Simulation summary

1T-silicon ditelluride(10-10) slab; r2SCAN+D4; work function 4.79 eV
Ti4N5 (I4/m), (001) surface; r²SCAN; adsorption energy of whole NH3 in r2SCAN -0.84 eV
tetragonal Rb2MgO2(100) slab (No. 122); r²SCAN (remark: from the mean of two faces 1.9 eV apart; a learned potential puts a cut that couldn't be used 0.20 J/m² lower; the crystal distorts in a learned potential); semilocal electron affinity -0.02 eV; semilocal ionisation energy 2.39 eV
orthorhombic chromium molybdate; r2SCAN+U; density 3.55 g/cm³; energy above competing phases -21 meV/atom
Mg11InSe8S4 (P1); HSEsol; calculated band gap 1.10 eV
monoclinic Hf2ZrTi2Os5Ir5Al5 (No. 5); r²SCAN; net moment 0.00 μB per atom
tetragonal Sc8Ag4Ga3Sn (No. 123), neutral gallium vacancy, Ga-rich limit; r²SCAN; defect formation energy 2.03 eV
orthorhombic Sr3LaCu2O8 (No. 38); r²SCAN; energy of formation -2.27 eV per atom